Dissolved Na in HfB2 (space group P6/mmm) (rich limits set by the pure elements or spontaneous vacancies, ignoring other compounds) was studied in r²SCAN (remark: this method missed its lab check; may not be converged with the cell's size; this route is in doubt), where its activation energy for Hf-vacancy-mediated diffusion at equilibrium under Hf-rich conditions, referenced to the most stable site equals 10.67 eV and its equilibrium activation energy for diffusion by the Hf vacancy mechanism, relative to its most stable site (B-rich limit) equals 7.46 eV.